{"formula": "a-InGaZnO4", "case": "In atom (neighbours O at 2.07, 2.08, 2.08, 2.16 and 2.17 Å; nearest metal Ga at 3.05 Å; 2.6 Å from the defect) at an O vacancy holding one H (charge 0; as H on metal; the missing O was bonded to 3 In and 1 Zn; nearest metals Zn at 1.8 Å, In at 2.2 Å, In at 2.4 Å, In at 2.6 Å and Zn at 3.0 Å)", "xc": "DFT-r2SCAN", "remark": "not checked against measurements; a learned potential made the glass; it may ionize in a larger cell; this method's Ga and In couplings were 30 to 70% too small in two measured radicals; the isotropic part lacks core polarization; this form is never the stable one in HSE06", "A_iso(¹¹⁵In) [MHz]": 184, "¹¹⁵In hyperfine coupling tensor principal component (smallest in magnitude) [MHz]": 180, "A_mid(¹¹⁵In) (hyperfine principal value of intermediate magnitude) [MHz]": 181, "¹¹⁵In A-tensor principal value (largest by absolute value) [MHz]": 191}
{"formula": "amorphous In-Ga-Zn-O (In:Ga:Zn = 3:1:2)", "case": "In atom (neighbours O at 2.06, 2.10, 2.13, 2.13 and 2.17 Å; nearest metal Zn at 2.87 Å; 6.23 Å from the defect) at an O vacancy holding one H (charge 0; as H on metal; the missing O was bonded to 2 In and 1 Ga; nearest metals Ga at 1.8 Å, In at 2.4 Å, In at 2.5 Å, Ga at 3.1 Å and Zn at 3.2 Å)", "xc": "LAK on r2SCAN geometries", "remark": "not checked against measurements; a learned potential made the glass; it may ionize in a larger cell; the isotropic part lacks core polarization; this form is never the stable one in HSE06", "A_iso(¹¹⁵In) [MHz]": 78.0, "¹¹⁵In hyperfine coupling tensor principal component (smallest in magnitude) [MHz]": 76.0, "A_mid(¹¹⁵In) (hyperfine principal value of intermediate magnitude) [MHz]": 76.0, "¹¹⁵In A-tensor principal value (largest by absolute value) [MHz]": 83.0}
{"formula": "amorphous In-Ga-Zn oxide (In:Ga:Zn = 1:1:4)", "case": "In atom (neighbours O at 2.08, 2.13 and 2.14 Å; nearest metal Zn at 2.78 Å; 2.48 Å from the defect) with the most spin in its sphere at an O vacancy holding one H (charge 0; as H on metal; the missing O was bonded to 1 In and 2 Zn; nearest metals Zn at 1.6 Å, In at 2.1 Å, In at 2.5 Å, Ga at 3.0 Å and Zn at 3.0 Å)", "xc": "HSE06 on r2SCAN geometries", "remark": "not checked against measurements; a learned potential made the glass; this method's Ga and In couplings were 30 to 70% too small in two measured radicals; the isotropic part lacks core polarization; this form is never the stable one in HSE06", "A_iso(¹¹⁵In) [MHz]": 7294, "¹¹⁵In hyperfine coupling tensor principal component (smallest in magnitude) [MHz]": 7185, "A_mid(¹¹⁵In) (hyperfine principal value of intermediate magnitude) [MHz]": 7190, "¹¹⁵In A-tensor principal value (largest by absolute value) [MHz]": 7505}
{"formula": "amorphous In-Ga-Zn-O (In:Ga:Zn = 1:3:2)", "case": "In atom (neighbours O at 2.07, 2.07, 2.16, 2.18 and 2.26 Å; nearest metal Ga at 2.89 Å; 5.34 Å from the defect) at an O vacancy holding one H (charge 0; as H on metal; the missing O was bonded to 2 Ga and 1 Zn; nearest metals Ga at 2.0 Å, Zn at 2.0 Å, Ga at 2.1 Å, Ga at 3.4 Å and Zn at 3.9 Å)", "xc": "DFT-r2SCAN", "remark": "not checked against measurements; a learned potential made the glass; this method's Ga and In couplings were 30 to 70% too small in two measured radicals; the isotropic part lacks core polarization; this form is never the stable one in HSE06", "A_iso(¹¹⁵In) [MHz]": 78.8, "¹¹⁵In hyperfine coupling tensor principal component (smallest in magnitude) [MHz]": 77.5, "A_mid(¹¹⁵In) (hyperfine principal value of intermediate magnitude) [MHz]": 78.2, "¹¹⁵In A-tensor principal value (largest by absolute value) [MHz]": 80.9}
{"formula": "amorphous In-Ga-Zn oxide (In:Ga:Zn = 1:4:1)", "case": "In atom (neighbours O at 2.05, 2.06, 2.06, 2.27 and 2.57 Å; H at 2.20 Å; nearest metal Ga at 3.18 Å; 2.2 Å from the defect) at an O vacancy holding one H (charge 0; as H on metal; the missing O was bonded to 1 In and 2 Ga; nearest metals Ga at 1.7 Å, Ga at 1.9 Å, In at 2.4 Å, Ga at 3.4 Å and Zn at 3.5 Å)", "xc": "DFT-r2SCAN", "remark": "not checked against measurements; a learned potential made the glass; it may ionize in a larger cell; this method's Ga and In couplings were 30 to 70% too small in two measured radicals; the isotropic part lacks core polarization; this form is never the stable one in HSE06", "A_iso(¹¹⁵In) [MHz]": 278, "¹¹⁵In hyperfine coupling tensor principal component (smallest in magnitude) [MHz]": 267, "A_mid(¹¹⁵In) (hyperfine principal value of intermediate magnitude) [MHz]": 267, "¹¹⁵In A-tensor principal value (largest by absolute value) [MHz]": 301}